Computed values

HSE06 hybrid DFT predicts that Cd on Al's site in alpha-Al2O3 [R-3c] (charge +1, spin 1, about C3 symmetry) (remark: such values missed their lab check; not corrected for spin contamination; values under 150 MHz may be the supercell's) has a spin-spin dipolar zero-field splitting parameter D of 5 MHz and a magnitude of the zero-field splitting parameter E (spin-spin contribution only) of 0.00 MHz. DD-RSH-CAM predicts that a Br-on-O substitution (BrO) in alpha-MoO₃ [Pnma] (on the 4c site with 1 Mo neighbours at a mean 1.67 Å) (remark: this charge state isn't settled) has a d_NN(Br–Mo) at q = -4 of 2.36 angstrom and a Br displacement from the ideal lattice site, charge state -4 of 0.31 angstrom. r2SCAN+rVV10 gives the reaction Ti(NMe2)3* → Ti(NMe2)2* + NMe2* (further dissociation; following Ti(NMe2)4 → Ti(NMe2)3* + NMe2*; the grafted Ti is bonded to three O of the surface) on clean anatase TiO₂(101) (1.16 nm² cell) (remark: charges from the smooth valence density) a Bader partial charge q of the N reaction center in the transition state of -1.22 e. r2SCAN on r2SCAN+rVV10 geometries gives reacted trisilylamine (split into H8NSi3 (on O and Zn) and H (on Zn)) on hydroxylated wurtzite ZnO(0001) (5.6 bridging OH/nm²) (coverage 0.92 per nm²) (remark: the slab has an unscreened polarization field; other products may be lower) a vacuum level with the adsorbate relative to that of the adsorbate-free surface of 1.42 eV. HSE06 on r2SCAN geometries gives an O atom (bonded to 3 In at 2.07 to 2.14 Å) in amorphous indium gallium zinc oxide with an atomic ratio of In:Ga:Zn = 10:1:1 (defect-free, quenched sample 7) (remark: such values missed their lab check; a learned potential made the glass) a ¹⁷O QCC (C_Q) of 4.94 MHz. HSE06-D3(BJ) gives the band of the Si-N stretch of NH2 bonded to Si (mixed with the motion of the slab's own bonds; 7 modes per cell) at the reacting site before the step N-H* + HfCl4 → N-HfCl3* + HCl on α-cristobalite SiO2(101) with 4.9 NH2 per nm² (1.6 nm² cell) (remark: one of several forms of this termination) an average length of the bonds undergoing the stretching vibration of 1.705 angstrom. DD-r2SCAN gives a defect pair of a missing Al atom and a Ca-on-Al substitution (VAl–CaAl) in wurtzite AlN [P6₃mc] (net spin 1 μB at charge -1 and 2 μB at charge -2, in a metastable form at charge -2) (remark: the pair isn't bound at some charges) a mass-weighted lattice relaxation ΔQ between the -1 and -2 charge states of 2.15 amu^½ Å and a largest atom displacement on changing charge state, -1/-2 of 0.24 angstrom. binary-encounter-Bethe (BEB) theory on G0W0 levels//ωB97X-D3(BJ) predicts that gaseous Au(N2) (name: (dinitrogen)gold) (remark: not checked against measurements) has a total electron-impact ionization cross section at the peak of 10.0 Å² and an E(σ_max) for electron-impact ionization of 79 eV. HSE06 ΔSCF on r2SCAN+rVV10 geometries gives a surface Y atom (bonded to 5 O, and to Br of the adsorbate; 0.9 Å below the adsorbate-free surface's top heavy atom; one of 3 alike) beside reacted HBr (split into Br (on Y) and H (on O)) on pristine bixbyite-type Y₂O₃(111) (coverage 0.52 per nm²) (remark: its lab check passed, but had no case like this; its calibration, in a metal, may not carry over; other products may be lower; less sure for a transition metal in a compound) an Y 3d5/2 binding energy (referenced to the vacuum level of the adsorbate-free surface, calibrated to one measured line) of 161.15 eV. rev-vdW-DF2 gives the reaction CH3O* → CH3* + O* on Si-terminated HfSi(210) (axes b < c < a) (remark: this method missed its lab check; a structure isn't fully relaxed) a barrier height from the adsorbed reactant to the transition state of 1.31 eV. r2SCAN+rVV10 predicts that octafluorocyclobutane adsorbed on bare GaN(10-10) (coverage 1.01 per nm², intact) has a shortest non-bonded adsorbate F to surface Ga distance of 2.94 angstrom and a largest change in C–F bond distance upon adsorption of 0.015 angstrom. PBEsol on r2SCAN geometries gives Mn migration by the vacancy mechanism in W2C [P-31m] (on W's site, paired with a vacancy of W) a Mn magnetic moment at the saddle point of 1.67 μ_B. HSE06 hybrid DFT predicts that Re on Be's site in wurtzite BeO [P63mc] has a spectral width of the emission at T = 300 K (h⁺ capture, initial q = 0) of 0.85 eV. HSE06-D3(BJ)//r2SCAN+rVV10 gives the reaction Co* + Cl* + H(Me2amd)(g) → Co(Me2amd)* + HCl(g) (Me2amd = N,N'-dimethylacetamidinate) at the added Co atom (originally bonded to 4 Cl) on CoCl₂(101̄4) with an extra CoCl₂ formula unit (1.49 nm² cell) (remark: not checked against measurements; another spin state is close in energy) a reaction energy of the ligand's uptake of -0.30 eV. RPBE on r2SCAN+rVV10 geometries gives a shorted capacitor of wurtzite Al0.67Sc0.33N (0001) between Pt(111) electrodes (8 cation planes thick, ordered alloy with zigzag chains of the rarer cation, fcc Pt strained to fit the film, abrupt single-domain model, with Hf in place of all the outermost cations at its top interface, polarized away from the top interface) (remark: not checked against measurements) a Δ(E_CBM − E_F) at the top interface relative to the stoichiometric termination of 0.59 eV. RPBE predicts that Ru substituting for Al at the coincidence interface of NiAl(110) with Si-terminated 3C-SiC(111) (one solute atom per 1.16 nm², matched at 10:14 surface cells, rotated by 10.9°, SiC strained by 1.4% and -0.6%) (remark: not checked against measurements; an idealized interface, with no sites tried inside the SiC) has a minimum segregation energy over all sites, relative to a substitutional site in bulk NiAl (negative if bound) of -0.60 eV. HSE06 on r2SCAN geometries gives Ga-site Ti impurity at the Lomer edge dislocation with As core in cubic GaAs [F4̄3m] (Burgers vector 1/2⟨110⟩, line along ⟨110⟩, glide plane (001), core structure: 5/7 ring, one defect per 16.0 Å of line) (remark: the same calculation in r2SCAN missed its lab check in Si; may be much too strong, as the cell's other dislocations add to the shear; includes the potential of a charged line, which depends on the cell; the crystal between the cell's cores is strongly sheared) a binding energy to the dislocation, positive if they attract, Fermi level 47% of the way up the gap, charge -1 at the core and 0 in the bulk of 0.78 eV and a binding energy to the dislocation in charge state -1 (positive = attractive) of 1.31 eV. r2SCAN ΔSCF on r2SCAN+rVV10 geometries predicts that a C atom (in C12H31MoN4, which has no bond to the surface; bonded to 3 H and N; C-N 1.45 Å) of reacted Mo(NtBu)2(NMe2)2 (turned into C12H31MoN4 (with H from the slab, with no bond to the surface)) on Ru(0001) slab with H adatoms in threefold fcc sites at full monolayer coverage (coverage 0.63 per nm²) (remark: not checked against measurements; other products may be lower; a charge-transfer final state, so the main line may lie higher) has a core-level C 1s binding-energy shift (relative to C bonded to 3 H and N in gaseous Mo(NtBu)2(NMe2)2, after adding the adsorbate-free surface's work function) of 0.16 eV and a final-state (screening) part of the C 1s shift (relative to C bonded to 3 H and N in gaseous Mo(NtBu)2(NMe2)2, after adding the adsorbate-free surface's work function) of -1.50 eV. PBEsol ΔSCF on HSE06 geometries gives a Hf atom (bonded to 6 O at 2.04 to 2.17 Å; 2.2 Å from the defect's centre; 6.2 Å into the monoclinic HfO2 from the other interface) at an O vacancy (charge +1; spin moment 1 μB; 5.9 Å into the monoclinic HfO2 from the interface) in a stack of monoclinic HfO₂(001) slab supported on non-crystalline SiO₂ (remark: atoms' shifts narrowly missed their lab check; one small model of the interface; the frozen core made Hf's shifts 21% too large in test molecules) an initial-state Hf 4f binding-energy shift with respect to the mean peak position inside the monoclinic HfO₂ without the defect of 0.34 eV. rev-vdW-DF2 predicts that the reaction CH2CCHC* → CH2CCC* + H* on Co/Si-terminated CoSi2(110) (remark: not checked against measurements) has a Δ_rE for separately adsorbed species of 0.54 eV. r2SCAN on r2SCAN+rVV10 geometries predicts that a C atom (bonded to H and 2 C) of intact adsorbed pyrrole on clean Ge(100)-p(2×2) surface with asymmetric dimers (coverage 0.78 per nm²) (remark: less sure, as electrons probably drifted into a level that the hole pulls down) has a QTAIM charge of C in the presence of the core hole, including the hole's charge of -1.21 e and a screening electrons gained by the adsorbate with the core hole (Bader count, which overstates charge transfer) of 0.29. PBE0-D3(BJ)//ωB97X-D3(BJ) predicts that the ligand-exchange pathway from TiH₂Cl₂ + AlH₃ to TiH₃Cl + AlH₂Cl in the gas phase (remark: not checked against measurements) has a Δ_rH(298 K) of 46.9 kJ/mol. LAK with a full core hole on r2SCAN geometries predicts that an O atom (neighbours Ga at 1.83 Å (which has 4 O), Ga at 2.01 Å (5 O), Ga at 2.10 Å (5 O); 2.22 Å from the defect) at an O vacancy (charge +2; the missing O was bonded to 3 Ga; nearest metals Ga at 1.8 Å, Ga at 2.5 Å, Ga at 2.5 Å, Ga at 2.5 Å and Ga at 3.1 Å) in amorphous Ga₂O₃ (1 eV broadening, energy scale calibrated to ZnO's measured peak) (remark: such values missed their lab check; a learned potential made the glass; includes a lasting rearrangement of the glass) has a X-ray absorption onset E_onset at the O K edge (0.25 Mb criterion) of 532.06 eV, an intensity-weighted mean energy of the O K-edge absorption (528–548 eV) of 538.31 eV, a position of the 1st of 4 absorption peaks at the O K edge of 534.0 eV, a photon energy of O K-edge absorption peak 2 of 4 of 538.1 eV, an O K-edge XAS peak energy E_peak (3rd of 4) of 540.4 eV and an energy position of peak 4 of 4 in the O K-edge X-ray absorption near-edge structure of 543.8 eV. GGA-PBEsol predicts that the band of the bend of SiH bonded to two Ge and Si (the lower in wavenumber of 2 such; one mode per cell) at the reacting site after the step SiH2* → SiH* + H* (bridging neighbouring atoms of two dimers in one row (Ge and Ge)) on otherwise clean Si(001)-2×1 (2.4 nm² cell) (remark: not checked against measurements; the product may have lower forms; rough, from few k-points) has an infrared intensity per cell, sum of the two in-plane polarizations of 2.8 km/mol.